DFT results

Crystal; Space group; Theory; Remark; Result
Ca₂Au₂AsBi; P3m1, #156; hybrid DFT (HSE06); -; volume per atom 24.4 Å³/atom
Ta₂HfC₂Si; I4mm, #107; DFT (r2SCAN); -; "calculated density 11.31 g/cm^3; nearest-neighbor distance averaged over all atoms 2.282 angstrom; unit cell dimension a 3.116 angstrom; unit-cell parameter c 17.92 angstrom; average Hf-site bond length (5 nearest neighbors) 2.224 angstrom"
BaCaSnO₄; Cmcm, #63; LAK; doubtful: it includes the strain energy of another functional's geometry; formation energy -2.62 eV atom⁻¹
lanthanum lutetium oxide; P6̄m2, #187; DFT (r2SCAN); -; "calculated density 5.998 g/cm^3; nearest-neighbor distance averaged over all atoms 2.303 angstrom; unit cell dimension a 6.103 angstrom; unit-cell parameter c 3.106 angstrom; average Lu-site bond length (6 nearest neighbors) 2.272 angstrom"